| Formula | Symmetry | Case | Theory | Result |
|---|---|---|---|---|
| RbKO | R-3m | - | rev-vdW-DF2 | calculated least direct gap 1.02 eV |
| Sb(ClO2)Cl2 | C2/c | - | r2SCAN+D4 | calculated band gap 2.11 eV |
| NiTiAs2O6 | R3 | - | r2SCAN+rVV10 | bulk modulus 48 GPa |
| LuBiO3 | P3m1, No. 156 | - | DFT (r2SCAN) | formation energy -2.44 eV per atom |
| Lu2O2Se | P-3m1 | - | r2SCAN+rVV10 | density 9.46 g/cm³; energy above competing phases -83 meV/atom; cohesive energy 6.88 eV/atom |
| Mn2FeO3 | Immm | - | r2SCAN+U | calculated band gap 1.71 eV |
| SrIn2S4 | Cmcm, No. 63 | - | hybrid DFT (HSE06) | calculated least direct gap 1.88 eV |
| CuPdF4 | C2/m | transition: Curie | PBE force theorem | Curie-Weiss temperature by the force theorem -241 K |
| K2VBr2F4 | I4/mmm, No. 139 | - | DFT (r2SCAN) | formation energy -2.66 eV per atom |
| Li3Mn2BeP3 | Cm | - | DFT (r2SCAN) | formation energy -0.68 eV per atom |
| delafossite CuFeO2 | R-3m | compare: mixture | PBEsol against the same mixture | energy in PBEsol above the mixture of its competing phases 78 meV per atom |
| Ra(N3)2 | C2/c, No. 15 | - | DFT (r2SCAN) | formation energy -0.17 eV per atom |
| RbMnF4 | P4/mbm | - | r2SCAN+U | formation energy -2.94 eV per atom |
| PdSi2Se5 | Cm, No. 8 | - | r2SCAN+rVV10 | net magnetic moment 0.00 μB per atom |
| C2I13Cl5 | P1, No. 1 | - | hybrid DFT (HSE06) | calculated least direct gap 1.91 eV |
| Rb2MnO3 | C2/c, No. 15 | - | r2SCAN+U | volume 17.4 Å³ per atom |